According to HSE06, SrNbO2 in R-3m has an atomic volume of 12.9 A^3/atom.

At the SevenNet-l3i5 (machine-learned potential) level, Tl2ZrF6 in P-3m1 (+3% biaxial strain in the (0001) plane) shows an atomic volume of 20.1 A^3/atom.